orthorhombic SrCa₂TeN₄ (Pmn2₁) by r²SCAN -> E_onset (α = 10 μm⁻¹) 3.476 eV, power reflection coefficient at 589 nm 16.20 %, imaginary part of the refractive index at 589 nm 0.000, n at 193 nm 2.030, imaginary part of the refractive index at 193 nm 1.337
tetragonal magnesium acetylide (P4₂/mnm), +0.8% (001) biaxial strain by HSE06 -> E_onset (α = 10 μm⁻¹) 5.814 eV, power reflection coefficient at 589 nm 11.39 %, n at 589 nm 2.019, imaginary part of the refractive index at 589 nm 0.000, n at 193 nm 2.871, imaginary part of the refractive index at 193 nm 1.181
rhombohedral LaSiO (R-3m) by mBJ -> E_onset (α = 10 μm⁻¹) 1.798 eV, power reflection coefficient at 589 nm 31.08 %, n at 589 nm 3.237, imaginary part of the refractive index at 589 nm 0.913, n at 193 nm 1.651, imaginary part of the refractive index at 193 nm 1.745
monoclinic Sb₄S₂Se₃Te (Pm), constrained to the In₄S₂Se₃Te lattice by HSE06+D3(BJ) -> E_onset (α = 10 μm⁻¹) 1.254 eV, power reflection coefficient at 589 nm 60.90 %, n at 589 nm 6.203, imaginary part of the refractive index at 589 nm 3.403, n at 193 nm 0.941, imaginary part of the refractive index at 193 nm 1.668
rhombohedral Mg₂BiSbO₆ (R-3) by PBEsol -> E_onset (α = 10 μm⁻¹) 2.989 eV, power reflection coefficient at 589 nm 16.97 %, n at 589 nm 2.401, imaginary part of the refractive index at 589 nm 0.000, n at 193 nm 1.828, imaginary part of the refractive index at 193 nm 1.254
Mg5HgS4Se2 (P3m1), -1.5% biaxial strain in the (11-20) plane by MGGAC -> E_onset (α = 10 μm⁻¹) 4.278 eV, power reflection coefficient at 589 nm 13.82 %, n at 589 nm 2.183, imaginary part of the refractive index at 589 nm 0.001, n at 193 nm 2.891, imaginary part of the refractive index at 193 nm 0.826
monoclinic MgTiSi₂O₇ (C2) by HSE06 -> E_onset (α = 10 μm⁻¹) 5.210 eV, power reflection coefficient at 589 nm 8.656 %, n at 589 nm 1.834, imaginary part of the refractive index at 589 nm 0.000, n at 193 nm 1.823, imaginary part of the refractive index at 193 nm 0.663
rhombohedral LaNa₃Se₃ (R-3) by r²SCAN -> E_onset (α = 10 μm⁻¹) 3.532 eV, power reflection coefficient at 589 nm 15.88 %, n at 589 nm 2.325, imaginary part of the refractive index at 589 nm 0.000, n at 193 nm 1.937, imaginary part of the refractive index at 193 nm 1.594